zinc-blende ZnSe (space group F-43m), vacancy on Se's site, charge +2, no free-carrier scattering
functional: r²SCAN + T-matrix and Boltzmann transport
remark: this method missed its lab check on dopants that give free carriers; the defect's scattering is probably a little low; a lower structure may have been missed; this charge state may not be the stable one
defect density required to reduce the lattice thermal conductivity by 10% at 300 K: 8.1e+18 per cm³
defect density required to reduce the lattice thermal conductivity by 50% at 300 K: 1.1e+20 per cm³

aluminum antimonide (AlSb), H incorporated on the Sb sublattice, charge state 0, optimized geometry with off-center H, similar to an interstitial-vacancy complex
functional: PBEsol (partly with r²SCAN force constants) + T-matrix and Boltzmann transport
remark: the same calculation in r2SCAN missed its lab check; rough, as an atom is too loosely held to be harmonic
defect density required to reduce the lattice thermal conductivity by 10% at 300 K: 4.3e+17 per cm³
defect density required to reduce the lattice thermal conductivity by 50% at 300 K: 9.4e+18 per cm³

zincblende BP (space group F-43m), La incorporated on the B sublattice, net charge +1 e, 1 unpaired e⁻, La relaxed away from the ideal site, free-carrier scattering not included
functional: r²SCAN + T-matrix and Boltzmann transport
remark: this method missed its lab check on dopants that give free carriers; leaves out scattering by the defect's spin or reorientation; rough, as its electronic state depends on the k-points; rough, as an atom is too loosely held to be harmonic
defect density required to reduce the lattice thermal conductivity by 10% at 300 K: 1.2e+18 per cm³
defect density required to reduce the lattice thermal conductivity by 50% at 300 K: 1.7e+19 per cm³

diamond (C), Li in an interstitial position, charge state q = 0, spin S = 1/2
functional: HSE06 (partly with r²SCAN force constants) + T-matrix and Boltzmann transport
remark: the same calculation in r2SCAN missed its lab check; leaves out scattering by the defect's spin or reorientation; from a small supercell, whose images affect the defect strongly
defect density required to reduce the lattice thermal conductivity by 10% at 300 K: 4.1e+18 per cm³
defect density required to reduce the lattice thermal conductivity by 50% at 300 K: 6.5e+19 per cm³

aluminum nitride (AlN), Fe in an interstitial position, charge state +3, 1 unpaired electron, free-carrier scattering neglected, directionally averaged
functional: HSE06 (partly with r²SCAN force constants) + T-matrix and Boltzmann transport
remark: the same calculation in r2SCAN missed its lab check on dopants that give free carriers; the defect's scattering is probably a little low; leaves out scattering by the defect's spin or reorientation
defect density required to reduce the lattice thermal conductivity by 10% at 300 K: 5.8e+18 per cm³
defect density required to reduce the lattice thermal conductivity by 50% at 300 K: 7.5e+19 per cm³

gallium antimonide (GaSb), Sn incorporated on the Sb sublattice, -1 charge state, excluding phonon scattering by free carriers
functional: r²SCAN + T-matrix and Boltzmann transport
remark: this method missed its lab check on dopants that give free carriers; the defect's scattering is probably a little low
defect density required to reduce the lattice thermal conductivity by 10% at 300 K: 9.9e+19 per cm³

rutile SnO2 (space group P42/mnm), Mn on Sn's site, neutral, 3 unpaired electrons, averaged over directions
functional: HSE06 (partly with r²SCAN force constants) + T-matrix and Boltzmann transport
remark: the same calculation in r2SCAN missed its lab check; leaves out scattering by the defect's spin or reorientation
defect density required to reduce the lattice thermal conductivity by 10% at 300 K: 7.1e+19 per cm³

rhombohedral zinc indium gallium oxide (ZnInGaO4) (space group R3m), Mn incorporated on the Zn sublattice, ordered approximant, +1 charged defect, 4 unpaired e⁻, excl. free-carrier scattering, directional avg.
functional: r²SCAN + T-matrix and Boltzmann transport
remark: this method missed its lab check on dopants that give free carriers; the defect's scattering is probably a little low; leaves out scattering by the defect's spin or reorientation; the real, disordered material conducts heat much less well
defect density required to reduce the lattice thermal conductivity by 10% at 300 K: 1.1e+20 per cm³

zinc oxide (ZnO), Br incorporated on the O sublattice, q = +1, without phonon-carrier scattering, orientational average
functional: HSE06 (partly with r²SCAN force constants) + T-matrix and Boltzmann transport
remark: the same calculation in r2SCAN missed its lab check on dopants that give free carriers; the defect's scattering is probably a little low
defect density required to reduce the lattice thermal conductivity by 10% at 300 K: 1e+19 per cm³
defect density required to reduce the lattice thermal conductivity by 50% at 300 K: 2.1e+20 per cm³

magnesium oxide (MgO), Na in an interstitial position, +1 charge state, excluding phonon scattering by free carriers
functional: r²SCAN + T-matrix and Boltzmann transport
remark: this method missed its lab check on dopants that give free carriers; the defect's scattering is probably a little low; may not be converged in the phonon mesh
defect density required to reduce the lattice thermal conductivity by 10% at 300 K: 1.3e+19 per cm³
defect density required to reduce the lattice thermal conductivity by 50% at 300 K: 2.2e+20 per cm³

bixbyite In2O3 (space group Ia-3), interstitial Si, charge +4, no free-carrier scattering
functional: HSE06 (partly with r²SCAN force constants) + T-matrix and Boltzmann transport
remark: the same calculation in r2SCAN missed its lab check on dopants that give free carriers; the defect's scattering is probably a little low
defect density required to reduce the lattice thermal conductivity by 10% at 300 K: 1.3e+19 per cm³
defect density required to reduce the lattice thermal conductivity by 50% at 300 K: 2.3e+20 per cm³

Ge, Pt in an interstitial position, uncharged
functional: PBEsol (partly with r²SCAN force constants) + T-matrix and Boltzmann transport
remark: the same calculation in r2SCAN missed its lab check; from a small supercell, whose images affect the defect strongly; the host's gap nearly or wholly closes in this functional; rough, as an atom is too loosely held to be harmonic; sensitive to a small gap between the defect's levels
defect density required to reduce the lattice thermal conductivity by 10% at 300 K: 2.9e+18 per cm³
defect density required to reduce the lattice thermal conductivity by 50% at 300 K: 7.2e+19 per cm³